| Compound | Symmetry | Case | Method | Maximum distance from F to its first-shell neighbors [Å] | Strain perpendicular to the (001) plane [%] |
|---|---|---|---|---|---|
| Cs₂TiF₄Cl₂ | #12 | +1.6% isotropic strain within the (001) plane | GGA-PBEsol | 1.855 | -1.684 |
| Ca3SnF2 | Cmcm | +0.8% biaxial strain in the (001) plane | r2SCAN meta-GGA | 2.305 | -0.486 |